compound	space group	system	functional	remark	result
Cd$_3$SeTe$_2$(010) surface	Imm2	13.5 Å film	DFT-PBEsol	-	γ$_{surf}$ 0.27 J m⁻²
ScAl$_5$N$_6$	P31m	-	DFT (LDA)	-	formation energy per atom -1.80 eV/atom
NbAl(010) surface	Cmmm	6.4 Å film	r2SCAN+rVV10	doubtful: it includes the strain energy of another functional's geometry	γ$_{surf}$ 2.07 J m⁻²
Hg$_3$SeTe$_2$(11$\bar{2}$0) surface	P3m1	4.5 Å film	DFT (LDA)	-	ionization energy 5.32 eV